[LDA] Te in C2/m: ⟨v_F⟩ = 7.562 10⁵ m/s
[PBE] Ti₃SeS₂ in P6̄m2, no. 187, +0.5% uniaxial deformation along [0001]: strain-induced change in total energy = 0.259 meV per atom, uniaxial stress (+ tensile, − compressive) = 1.223 GPa
[PBEsol] MoPtNi in Imm2, no. 44, -1% uniaxial deformation along [001]: DOS within ~0.2 eV of E_F = 0.672 states/eV per atom, ⟨v_F⟩ = 4.289 10⁵ m/s, strain-induced change in total energy = 1.567 meV per atom, uniaxial stress (+ tensile, − compressive) = -3.500 GPa
[PET-MAD-S 1.6 (machine-learned potential)] Al₄PAs₃ in Pmm2, no. 25, (001) biaxial strain, ε = +1%: mean atomic volume = 22.5 Å^3/atom
[PBEsol] K₂BiSbTe₄ in C2/m, no. 12: bulk modulus = 28 GPa
[PBE] CaCuGeSe₃ in P6̄, no. 174: mean atomic volume = 24.0 Å^3/atom
[SevenNet-l3i5 (machine-learned potential)] disodium oxide (Na₂O) in Pn3̄m, no. 224: lowest zone-center optical phonon frequency (negative if imaginary) = -84.11 cm^-1
[PBEsol] Ga₃AlN₂P₂ in P3m1, no. 156, (112̄0) biaxial strain, ε = -1%: unit-cell parameter a = 3.483 angstrom, unit cell dimension c = 11.54 angstrom, mass per unit volume = 4.427 g/cm³, average nearest-neighbor distance ⟨d_NN⟩ = 2.036 angstrom, minimum distance from P to its nearest neighbors = 2.245 angstrom, longest P–neighbour distance in the first coordination sphere = 2.330 angstrom
[r2SCAN] InGa₃AlP₅ in R3m, no. 160, (0001) biaxial strain, ε = +2.25%: ε_zz (z normal to the (0001) plane) = -1.008 %
[PBE] Cd₄S₃Se in R3m, no. 160 (remark: doubtful): static relative permittivity = 10.9
[MACE-MPA-0 (machine-learned potential)] L12 Pd₃Pt in Pm3̄m, no. 221, fixed Pd₃Fe cell: Hill-averaged shear modulus G_H = 68.81 GPa, Young's modulus E in the Hill approximation = 187.1 GPa, elastic stiffness c11 = 270.8 GPa, elastic stiffness c12 = 198.0 GPa, elastic stiffness c44 = 105.2 GPa, Voigt-Reuss-Hill Poisson ratio ν_VRH = 0.360
[PBEsol] Cu2In2SnSb in P-4m2, +4.5% biaxial strain in the (001) plane: DOS within ~0.2 eV of E_F = 0.374 states/eV per atom, strain-induced change in total energy = 32.54 meV per atom, avg. in-plane stress (+ = tension) = 4.883 GPa
[PET-MAD-S 1.6 (machine-learned potential)] Ge5Si9 in R3m, -1% biaxial strain in the (10-10) plane: strain-induced change in total energy = 2.251 meV per atom, avg. in-plane stress (+ = tension) = -1.738 GPa
[PBEsol] ScCu2InO4 in C2/m, +1% biaxial strain in the (010) plane: calculated E_g^dir = 1.186 eV
[B3PW91] B1 lead(II) telluride: calculated bandgap energy = 1.60 eV [expt.: band gap 0.31 eV (direct)]
[PBE] lanthanum scandate (LaScO₃) in Pmm2, no. 25, fixed GdScO₃ cell: average nearest-neighbor distance ⟨d_NN⟩ = 2.152 angstrom, mean La-site bond distance (CN = 6) = 2.387 angstrom